Computed values

formula, symmetry, system, method, "anisotropic Migdal–Eliashberg critical temperature Tc (r²SCAN, SOC-corrected where applicable) [K]"
Sr2CuGeSi2, "Pmm2, #25", spin-orbit: if heavy, anisotropic Eliashberg theory in r2SCAN, 0.3
MAX-phase Ti2GaC, -, -, anisotropic Eliashberg theory in r2SCAN, 0.0
ScZr5N4, C2/m, -, anisotropic Eliashberg theory in r2SCAN, 2.0
Sc8GaS4, I4/m, -, anisotropic Eliashberg theory in r2SCAN, 0.0
SrZnGe2, "Cmcm, #63", -, anisotropic Eliashberg theory in r2SCAN, 2.0
Ca3PdSi3, "C2/m, #12", spin-orbit: if heavy, anisotropic Eliashberg theory in r2SCAN, 0.1
LaScSi3, "Cmcm, #63", -, anisotropic Eliashberg theory in r2SCAN, 0.2
CaYIn, "P6_3/mmc, #194", -, anisotropic Eliashberg theory in r2SCAN, 0.0
Cu2TiAl, Fm-3m, -, anisotropic Eliashberg theory in r2SCAN, 0.0
TiGeSi, "C2/c, #15", -, anisotropic Eliashberg theory in r2SCAN, 0.0
Ti2Ga3Al, "I-4m2, #119", spin-orbit: if heavy, anisotropic Eliashberg theory in r2SCAN, 0.0
ScZr2N3, Immm, -, anisotropic Eliashberg theory in r2SCAN, 3.9
Ba4Nb3O10, "I4/mmm, #139", -, anisotropic Eliashberg theory in r2SCAN, 0.0
LaIn3, Pm-3m, spin-orbit: if heavy, anisotropic Eliashberg theory in r2SCAN, 1.5
Sc2RuSi2, "C2/m, #12", spin-orbit: if heavy, anisotropic Eliashberg theory in r2SCAN, 0.7
Ti2VC3, "Immm, #71", -, anisotropic Eliashberg theory in r2SCAN, 4.9
Zr4SiC2, "Cmcm, #63", -, anisotropic Eliashberg theory in r2SCAN, 1.0
Ca5Rh2, "C2/c, #15", -, anisotropic Eliashberg theory in r2SCAN, 0.0
Ag3Al5, Cm, -, anisotropic Eliashberg theory in r2SCAN, 0.0
Nb4GaGeC2, "P-6m2, #187", -, anisotropic Eliashberg theory in r2SCAN, 0.6
Ba3ZnIn, "Cmcm, #63", -, anisotropic Eliashberg theory in r2SCAN, 0.0
Sc3SeS2, "P6_3/mmc, #194", spin-orbit: if heavy, anisotropic Eliashberg theory in r2SCAN, 3.9
fcc indium, -, spin-orbit: if heavy, anisotropic Eliashberg theory in r2SCAN, 5.8
Sc3Ti5N8, "R-3m, #166", -, anisotropic Eliashberg theory in r2SCAN, 4.4
SrPd4P2, "P4_2/mnm, #136", -, anisotropic Eliashberg theory in r2SCAN, 0.6
Sc3Ni3Zn, "Cmcm, #63", -, anisotropic Eliashberg theory in r2SCAN, 0.0
MnP-type NiSi, Pnma, -, anisotropic Eliashberg theory in r2SCAN, 0.0
CaRhIn, "Pnma, #62", -, anisotropic Eliashberg theory in r2SCAN, 0.0
Nb5Ge, "Cmmm, #65", -, anisotropic Eliashberg theory in r2SCAN, 2.1
La3MgN, "Pm-3m, #221", -, anisotropic Eliashberg theory in r2SCAN, 1.9
Sr8PdN4, "R-3m, #166", -, anisotropic Eliashberg theory in r2SCAN, 0.0
CaGe3, "I4/mmm, #139", -, anisotropic Eliashberg theory in r2SCAN, 7.1